formula & space group & method & result \\
\hline
Ca4CrV3O12 & P-1 & r2SCAN+U, with HSE06's ε∞ & highest vibration at Γ, with the longitudinal shift 818 cm⁻¹; largest principal refractive index 2.50 \\
Cr$_4$Ti$_5$GeO$_{18}$ & P$\bar{1}$ & r2SCAN+U, with HSE06's ε∞ & highest vibration at Γ, with the longitudinal shift 851 cm⁻¹; static birefringence 1.88 \\
Mn$_2$Ti$_3$GeO$_{12}$ & Cmmm & r2SCAN+U, with PBEsol+U's ε∞ & highest vibration at Γ, with the longitudinal shift 809 cm⁻¹; static birefringence 2.11 \\
BaSr$_3$Mn$_4$O$_{12}$ & Im$\bar{3}$m & r2SCAN+U, with PBEsol+U's ε∞ & highest vibration at Γ, with the longitudinal shift 730 cm⁻¹; largest principal refractive index 3.48 \\